GaSe monolayer, free-standing, with one top-side Se point vacancy and one Pb atom (adatom binding site reached from the lower side) was studied in r2SCAN+rVV10, where its Bader charge of Pb equals 0.59 e, its Hirshfeld moment of Pb equals 0.76 μB, its net spin moment equals 0.0 μB and its shortest Pb-Se distance equals 2.86 Å.

Within DFT-r2SCAN, interstitial O near the interface of amorphous HfO2 on amorphous InGa3Zn2O8 (0.7 Å into the amorphous HfO2 from interface 1, bonded to 1 O at charge +2, bonded to 2 Hf + 2 Zn at charge -2) (remark: one site in one model; includes a wider rearrangement of the stack; not converged with the cell's size; the same calculation in HSE06 missed its lab check) is found to have an effective correlation energy U (charge -1) of -0.44 eV.

Within r2SCAN+rVV10, CO on hydroxylated m-ZrO$_2$($\bar{1}$11) (2.3 terminal OH, 2.3 bridging OH, 2.3 H$_2$O per nm²) (0.75 intact molecules per nm²) is found to have a shortest bond from adsorbate C to surface Zr of 2.58 Å and a largest change in C-O bond length on adsorption of -0.002 Å.

Within r2SCAN ΔSCF on r2SCAN+rVV10 geometries, an N atom (bonded to 2 C and Si, and to Al of the surface) of intact adsorbed SiH3(NiPr2) on bare AlN(10$\bar{1}$0) surface (adsorbed at a surface density of 1.08 × 10¹⁴ per cm²) (remark: its lab check passed, but had no case like this; at best metastable, as a reacted form is lower) is found to have a core-level N 1s binding energy (from the vacuum level of the adsorbate-free surface, calibrated to one measured line) of 404.83 eV, a core-level N 1s binding-energy shift (relative to the substrate's own line) of 3.72 eV, an initial-state part of the N 1s shift (relative to the substrate's own line) of 3.40 eV and a final-state (screening) part of the N 1s shift (relative to the substrate's own line) of 0.32 eV.

Within transition-state theory on PBEsol with r2SCAN+rVV10's prefactor, a single Al adatom at an A step (with a square microfacet) of Zn(0001) (remark: the same calculation in r2SCAN+rVV10 missed its lab check on barriers; the adatom is metastable, as it's lower once it enters or rearranges the surface; only a scale, as the barrier is under 3 kT) is found to have a rate per path of hopping on the terrace (25 °C) of 9.9e+11 s⁻¹, a rate per path of hopping on the terrace (100 °C) of 1.2e+12 s⁻¹, a rate per path of hopping on the terrace (250 °C) of 1.5e+12 s⁻¹ and a rate per path of hopping on the terrace (400 °C) of 1.7e+12 s⁻¹.

Within DFT-HSE06, Ta on Ga's site in zinc-blende GaP (F-43m) (in its lowest form at each charge) (remark: the spin is unsure; not checked against measurements) is found to have a lowest principal value of the elastic dipole (positive if it expands the crystal) (charge -1, Fermi level at the valence band top) of 2.4 eV, a middle principal value of the elastic dipole (positive if it expands the crystal) (charge -1, Fermi level at the valence band top) of 2.4 eV and a highest principal value of the elastic dipole (positive if it expands the crystal) (charge -1, Fermi level at the valence band top) of 4.8 eV.

The complex formed by Ti substituting for Hf and an O self-interstitial (Ti$_\text{Hf}$–O$_\text{i}$) in monoclinic hafnia (#14) (charge -1, spin 1/2, about C1 symmetry, nucleus: O with 2 O at 2.03 to 2.30 Å and 3 Hf at 2.12 to 2.32 Å, part of the defect and with the most spin) was studied in r2SCAN on HSE06 geometries (remark: this charge is never the stable one), where its quadrupole coupling eQVzz/h of ¹⁷O equals -8.03 MHz and its net spin on the atom (in its Voronoi cell) equals 0.564 electrons.

a free-standing (-111) film of 6 cation layers cut from monoclinic (P21/c) ZrO2 (bare, doped with 1 Hf for Zr per 44 Å² cell, dopants in the middle layers) was studied in r2SCAN+rVV10 (remark: not checked against measurements), where its solution energy (taking up monoclinic HfO2 and giving off monoclinic ZrO2) equals 0.009 eV per Hf and its magnitude of the change on doping in the vacuum-level step equals 0.03 eV.

Within PBE0-D3(BJ)/SMD//B3LYP-D4, the aqueous cleavage of the Si-H bond of SiH-H on an edge of a ten-atom cage cut from silicon and capped with H, as on a (100) face (a cluster model of silicon) by acid hydrolysis with H3O⁺ (adduct-free direct pathway, 1 M etchant, 3 added explicit waters) (remark: this method missed its lab check; probably too high, as the hydronium must stay beside the bond) is found to have a Gibbs energy barrier at 25 °C (largest rise from the reactants or any minimum reached first) of 128.9 kJ/mol and a log10 of the Eyring rate per bond in s⁻¹ (25 °C, 1 mol/L of etchant) of -9.8.

Within DFT-HSE06, the complex formed by Hf substituting for In and W substituting for In (HfIn–WIn) in IGZO (#10) (ordered cations, on the In site with 6 O neighbours (mean 2.19 Å) and the In site with 6 O neighbours (mean 2.19 Å), spin 1 μB at q = +3 and 2 μB at q = +2, metastable configuration at q = +2) (remark: the pair isn't bound at some charges; from an extrapolated curve; such values missed their lab check) is found to have a relaxation energy (charge +2, from the geometry of charge +3) of 1.05 eV and a Huang Rhys factor (charge +2, from the geometry of charge +3) of 38.

Within r2SCAN+rVV10, the reaction Ta-O + HBr → Ta-Br + H-O of one molecule with one Ta-O bond in a-Ta$_2$O$_5$ (one 1.89 Å bond in a 160° Ta–O–Ta bridge, selected for low TS energy, attacked Ta center bearing 5 O, leaving O shared by 2 Ta, evaluated prior to the molecule's arrival) (remark: a learned potential made the glass) is found to have a Bader charge of the attacked Ta of 2.93 e and a Bader charge of the leaving O of -1.16 e.

An O atom (neighbours In at 1.99 Å (which has 4 O), In at 2.02 Å (5 O), Ga at 2.05 Å (5 O); 2.85 Å from the defect) at an O vacancy (charge +2; the missing O was bonded to 1 In and 2 Ga; nearest metals Ga at 2.4 Å, In at 2.5 Å, Ga at 2.5 Å, In at 3.1 Å and Ga at 3.6 Å) in amorphous In-Ga oxide (In:Ga = 1:2) (1 eV broadening, energy scale calibrated to ZnO's measured peak) was studied in LAK with a full core hole on r2SCAN geometries (remark: such values missed their lab check; a learned potential made the glass; includes a lasting rearrangement of the glass), where its onset of the O K-edge absorption (where the cross-section reaches 0.25 Mb) equals 530.35 eV, its centroid of the O K-edge absorption (over 528 to 548 eV) equals 538.71 eV, its peak energy of the O K-edge absorption (1st of 4 peaks) equals 533.4 eV, its peak energy of the O K-edge absorption (2nd of 4 peaks) equals 538.3 eV, its peak energy of the O K-edge absorption (3rd of 4 peaks) equals 540.2 eV and its peak energy of the O K-edge absorption (4th of 4 peaks) equals 543.3 eV.

Within DFT-r2SCAN, Al on Si's site near the interface of nitrided SiO2 on the polar faces of 4H-SiC (5.8 Å inside 4H-SiC at interface 1 with nitrided SiO$_2$ (Si face, (0001))) (remark: one site in one model; shallow levels aren't counted) is found to have a stable charge with the Fermi level at the VBM of 4H-SiC of 0.00 e and a stable charge with the Fermi level at the CBM of 4H-SiC of -1 e.

An O atom (bonded to 1 In and 2 Ga; 2.45 Å from the defect) at an O vacancy (charge +2; the missing O was bonded to 1 In and 2 Ga; nearest metals Ga at 2.1 Å, Ga at 2.3 Å, In at 2.4 Å, Ga at 3.1 Å and Ga at 3.2 Å) in amorphous oxide of In and Ga in the atomic ratio 1:5 was studied in DFT-r2SCAN (remark: such values missed their lab check; a learned potential made the glass; includes a lasting rearrangement of the glass), where its quadrupole coupling C_Q of ¹⁷O equals 6.21 MHz and its field-gradient asymmetry η equals 0.09.

the reaction cyclo[C(CH3)(Si)CHCHCHCH]* → (MeCp)* + Si* on Si-terminated ZrSi2(021) (axes c < a < b) was studied in harmonic transition-state theory on optB88-vdW//rev-vdW-DF2 (remark: the same calculation in rev-vdW-DF2 missed its lab check on barriers), where its log10 of the forward rate constant in s⁻¹ (200 °C) equals 9.4, its log10 of the forward rate constant in s⁻¹ (300 °C) equals 9.9, its log10 of the forward rate constant in s⁻¹ (400 °C) equals 10.2 and its log10 of the backward rate constant in s⁻¹ (300 °C, per site at unit coverages) equals 7.0.

Within r2SCAN molecular dynamics, one impact of a neutral 35 eV Ar atom on pristine MgO(100) (incident along the normal, aimed at a point 0.1 Å from the middle of the widest gap between the top atoms, on a line that passes 1.40 Å from O at the top and 1.45 Å from Mg at the top, slab at 0 K, depths below the host's highest atom, negative above it) (remark: the total energy wasn't well conserved; one trajectory, not a mean) is found to have a kinetic energy of the projectile (at 30.1 fs) of 7.86 eV, a kinetic energy of the projectile (at 44.3 fs) of 2.62 eV, a kinetic energy of the projectile (at 125 fs) of 2.32 eV, a kinetic energy of the projectile (at 152.3 fs) of 6.22 eV, a kinetic energy of the projectile (at 186 fs) of 7.28 eV and a kinetic energy of the projectile (at 207.9 fs) of 7.30 eV.

The complex formed by C substituting for O and interstitial K (C$_\text{O}$–K$_\text{i}$) in α-quartz silica (#154) (charge 0, spin 1/2, about C1 symmetry, nucleus: O with 2 Si at 1.61 to 1.62 Å, 2.79 Å from the atom with the most spin) was studied in DFT-HSE06, where its isotropic ¹⁷O hyperfine coupling a equals -9.91 MHz, its axial ¹⁷O hyperfine coupling b (A∥ = a + 2b) equals -3.94 MHz, its quadrupole coupling eQVzz/h of ¹⁷O equals -5.31 MHz, its field-gradient asymmetry η equals 0.19, its net spin on the atom (in its Voronoi cell) equals 0.024 electrons and its net s spin on the atom (in its PAW sphere) equals 0.001 electrons.

a short-circuited Ru(0001)/wurtzite AlN(0001)/Ru(0001) capacitor (8 cation planes thick, hcp Ru strained to fit the film, abrupt single-domain model, with 1 N added for each outermost cation at its top interface, at the bottom electrode) was studied in LDA on r2SCAN+rVV10 geometries (remark: the same calculation in r2SCAN+rVV10 missed its lab check; includes any change in the interface's bonding), where its change in the electron barrier on polarization switching (pointing away from the electrode minus toward it) equals -0.09 eV.

Within optB88-vdW//rev-vdW-DF2, the elementary step *MoOBr → *MoBr + *O on tetragonal-phase MoSi$_2$(110) with mixed Mo/Si termination (remark: the same calculation in rev-vdW-DF2 missed its lab check; the saddle has no imaginary mode on a rigid slab) is found to have an activation barrier from the adsorbed reactant of 1.19 eV.

Within DFT-r2SCAN, an O vacancy with one H inside, in amorphous InSiO (cation ratio In:Si = 14:1) (E$_F$ = E$_C$, with ½O$_2$ and ½H$_2$ as reference states) (remark: a learned potential made the glass; not checked against measurements) is found to have a standard deviation over sites of the formation energy (charge +1) of 0.47 eV.

gaseous Ti(C5Me5)H3 (name: trihydrido(pentamethylcyclopentadienyl)titanium) was studied in G0W0@ωB97X-D3(BJ)//ωB97X-D3(BJ) (remark: not checked against measurements), where its binding energy of occupied level 7 (counted from the highest, with levels of like energy grouped) equals 13.5 eV, its binding energy of occupied level 8 (counted from the highest, with levels of like energy grouped) equals 14.1 eV, its binding energy of occupied level 9 (counted from the highest, with levels of like energy grouped) equals 14.8 eV, its binding energy of occupied level 10 (counted from the highest, with levels of like energy grouped) equals 14.9 eV, its binding energy of occupied level 11 (counted from the highest, with levels of like energy grouped) equals 15.6 eV and its binding energy of occupied level 12 (counted from the highest, with levels of like energy grouped) equals 17.2 eV.

Within RPBE on rescaled r2SCAN geometries, one Br atom captured by the Ta monovacancy in ditantalum nitride (#162) (Br coordination: 7 Ta + 4 N) (remark: not checked against measurements; the lowest interstitial has a host atom off its site, which may take a high barrier to reach; in the undisturbed crystal it would dissolve less, bind to vacancies more strongly and perhaps move faster; the small cell strains the interstitial, raising its energy) is found to have a binding energy of interstitial Br to the vacancy (positive if they attract, without zero-point energy) of 5.60 eV and a binding energy of interstitial Br to the vacancy (positive if they attract, with zero-point energy from r2SCAN) of 5.61 eV.

Within DD-PBE0 on HSE06 geometries, the complex formed by N substituting for O and N substituting for O (NO–NO) in rutile tin dioxide (#136) (charge 0, spin 1, about C2h symmetry, nucleus: O with 3 Sn at 2.06 to 2.07 Å, 2.93 Å from the atom with the most spin, mean of 4 alike) is found to have an isotropic ¹⁷O hyperfine coupling a of -1.29 MHz, an axial ¹⁷O hyperfine coupling b (A∥ = a + 2b) of -1.25 MHz, a quadrupole coupling eQVzz/h of ¹⁷O of 6.47 MHz and a net spin on the atom (in its Voronoi cell) of 0.012 electrons.

the reaction Si3H8* → SiH3SiH2* + SiH3* on Si-terminated NbSi2(10-12) precovered with 3.9 N(CH3)2 per nm² (1.53 nm² cell) was studied in optB88-vdW//rev-vdW-DF2 (remark: not checked against measurements; an adsorbed state may be short-lived; it may split as it lands; the surface itself rearranges; the layer rearranges into a higher form than its reference, and a lower one may exist), where its reaction energy (each species adsorbed separately) equals -0.58 eV.

An ordered monolayer of the phosphonic acid C6H6F9O3P (R-PO(OH)2 → RPO3H* + H*, R = 1H,1H,2H,2H-perfluorohexyl, H* on a surface anion) on bare rutile TiO2(110) (3.49 molecules per nm², 2 per cell) was studied in r2SCAN+rVV10 on rev-vdW-DF2 geometries (remark: not checked against measurements; sensitive to the slab's thickness; protons moved, so the layer isn't quite the equation's product), where its reaction energy per molecule (from the uncoated surface and the gas, negative if favourable) equals -2.95 eV.

Within PBEsol on HSE06 geometries, Pt on In's site in zinc-blende InP (F-43m) (charge +1, spin 1, about Cs symmetry, nucleus: In with 4 P at 2.55 to 2.60 Å, 4.13 Å from the atom with the most spin, mean of 2 alike) (remark: the ground state is unsure) is found to have a net spin on the atom (in its Voronoi cell) of 0.026 electrons.

Within harmonic transition-state theory on RPBE//rev-vdW-DF2, Si$_3$H$_8$(ads) → SiH$_3$SiH$_2$SiH$_2$(ads) + H(ads) on Mo$_3$Si(110) (Si termination, F precoverage 14.8 nm⁻²) (slab area 1.35 × 10⁻¹⁴ cm² per cell) (remark: the surface itself rearranges; the layer rearranges into a lower form than its reference; the layer has a lower arrangement that the search missed; counts from the reactant's rearranged layer; the top may be too high, as its layer is in a higher form than the reactant's; may include a further rebuilding of the surface) is found to have a log10 of the backward rate constant in s⁻¹ (300 °C, per site at unit coverages) of 5.0.

Within PBEsol on HSE06 geometries, the complex formed by Fe substituting for Ga and Mg substituting for Ga (FeGa–MgGa) in hexagonal gallium nitride (charge 0, spin 2, about Cs symmetry, nucleus: Ga with 4 N at 1.91 to 1.98 Å, 3.21 Å from the atom with the most spin, mean of 2 alike) is found to have a net spin on the atom (in its Voronoi cell) of 0.011 electrons.

Within DD-RSH-CAM, K on Al's site in CuAu-ordered GaAlAs2 (P-4m2) (an ordered alloy) is found to have a transition level above valence band (-1/-2) of 1.06 eV and a transition level below conduction band (-1/-2) of 0.95 eV.

Within r2SCAN+rVV10 on rev-vdW-DF2 geometries, an ordered monolayer of the carboxylic acid C7H5F9O2 (R-COOH → RCOO* + ½ H2, R = 1H,1H,2H,2H-perfluorohexyl) on bare RuAl(110) surface (grafting density 3.19 molecules/nm², 2 per simulation cell) (remark: this kind of calculation missed its lab check; r2SCAN+rVV10's magnetism here may be an artefact; such changes were mostly too negative) is found to have a change in work function on coating of 0.83 eV.

the reaction dmap* + HI* → Hdmap* + I* on Cu(111) (Hdmap: 1-dimethylamino-2-propanol, dmap: 1-dimethylamino-2-propoxide) was studied in harmonic transition-state theory on RPBE//rev-vdW-DF2 (remark: a lower path, on which other bonds change too, may exist), where its log10 of the forward rate constant in s⁻¹ (200 °C, per site at unit coverages) equals 7.0, its log10 of the forward rate constant in s⁻¹ (300 °C, per site at unit coverages) equals 7.9, its log10 of the forward rate constant in s⁻¹ (400 °C, per site at unit coverages) equals 8.5 and its log10 of the backward rate constant in s⁻¹ (300 °C, per site at unit coverages) equals -4.7.

The removal of one surface atom as H2O(g) on α-Al$_2$O$_3$(1$\bar{1}$02) (initially bare) at a coverage of 4.1 HF/nm² (periodic surface cell, 1.22 nm² in area) was studied in r2SCAN+rVV10 (remark: not checked against measurements; an upper bound), where its removal energy (at the easiest site found, with any ligands taken from the surface) equals 2.60 eV.